Simulation summary

zinc-blende AlAs [F-43m], Ta on Al's site, charge +2 | hybrid DFT (HSE06) (remark: from a small supercell, whose images affect the defect strongly) | interatomic separation r(Ta-As) for the 4 As atoms closest to Ta 2.48 Å | force constant k of the Ta–As stretch (4 nearest As atoms) 10.2 eV/Å²